First-principles data

Task: estimate the r2SCAN result for TiNi4Pt7 (P-1).
Answer: shortest Ni–Pt bond length 2.61 angstrom, distance between nearest nickel atoms 2.62 angstrom and shortest Ti–Pt bond length 2.66 angstrom

Task: estimate the r2SCAN+rVV10 result for monoclinic CdSbP (C2, No. 5).
Answer: distance between nearest phosphorus atoms 2.21 angstrom, shortest Sb–P bond length 2.54 angstrom and shortest Cd–P bond length 2.62 angstrom

Q: What does r2SCAN give for Rb4BaSi3O9 (Ama2)?
A: The shortest Si–O bond length is 1.60 angstrom, the shortest Ba–O bond length is 2.59 angstrom and the shortest Rb–O bond length is 2.75 angstrom.

Task: estimate the r2SCAN+rVV10 result for C7H4N3OTl (P-1).
Answer: shortest C–H bond length 1.08 angstrom, shortest C–N bond length 1.16 angstrom, shortest O–N bond length 1.31 angstrom, distance between nearest carbon atoms 1.38 angstrom and shortest Tl–O bond length 2.63 angstrom

Task: estimate the r2SCAN result for monoclinic HfFeAl2 (P21/m, No. 11).
Answer: shortest Fe–Al bond length 2.46 angstrom and shortest Hf–Fe bond length 2.67 angstrom

Q: What does r2SCAN give for rhombohedral K2LiAl3F12 (R-3m, No. 166)?
A: The shortest Al–F bond length is 1.75 angstrom, the shortest Li–F bond length is 2.04 angstrom and the shortest K–F bond length is 2.77 angstrom.

Task: estimate the r2SCAN result for monoclinic Hf4Fe2Ga5 (P2/m, No. 10).
Answer: distance between nearest iron atoms 2.47 angstrom, shortest Fe–Ga bond length 2.54 angstrom, shortest Hf–Fe bond length 2.56 angstrom and distance between nearest gallium atoms 2.65 angstrom

Task: estimate the r2SCAN result for rhombohedral Cs4Na2ScGaF12 (R-3m, No. 166).
Answer: shortest Ga–F bond length 1.91 angstrom, shortest Sc–F bond length 2.02 angstrom, shortest Na–F bond length 2.23 angstrom and shortest Cs–F bond length 3.11 angstrom

Q: What does r2SCAN+rVV10 give for orthorhombic C2H8N2O3 (Pna21, No. 33)?
A: The shortest H–N bond length is 1.03 angstrom, the shortest C–H bond length is 1.09 angstrom and the shortest O–N bond length is 1.25 angstrom.

Q: What does r2SCAN give for CrSi2-type vanadium digermanide?
A: The distance between nearest germanium atoms is 2.59 angstrom and the shortest V–Ge bond length is 2.59 angstrom.

Task: estimate the r2SCAN result for K3NaZn2Sn2 (Pm).
Answer: shortest Zn–Sn bond length 2.58 angstrom, shortest Na–Sn bond length 3.46 angstrom, shortest K–Sn bond length 3.54 angstrom, shortest K–Na bond length 3.62 angstrom and distance between nearest potassium atoms 3.67 angstrom

Task: estimate the r2SCAN result for tetragonal FePd2Pt9 (P4/mmm, No. 123).
Answer: shortest Fe–Pt bond length 2.72 angstrom, distance between nearest platinum atoms 2.72 angstrom and shortest Pd–Pt bond length 2.77 angstrom

Task: estimate the r2SCAN result for tetragonal Y2CoRhB2N2 (P-4m2, No. 115).
Answer: shortest B–N bond length 1.50 angstrom, shortest Co–B bond length 2.13 angstrom, shortest Rh–B bond length 2.13 angstrom and shortest Y–N bond length 2.33 angstrom

Task: estimate the r2SCAN result for tetragonal V5Rh4Ir (P4/mmm, No. 123).
Answer: shortest V–Rh bond length 2.63 angstrom and shortest V–Ir bond length 2.65 angstrom

Q: What does r2SCAN+rVV10 give for monoclinic Y6Si2SbTe3 (C2/m, No. 12)?
A: The shortest Y–Si bond length is 2.84 angstrom, the shortest Y–Sb bond length is 3.01 angstrom and the shortest Y–Te bond length is 3.08 angstrom.

Task: estimate the r2SCAN+U result for trigonal K3SrNi2F9 (P-3m1, No. 164).
Answer: shortest Ni–F bond length 1.97 angstrom, shortest Sr–F bond length 2.35 angstrom and shortest K–F bond length 2.72 angstrom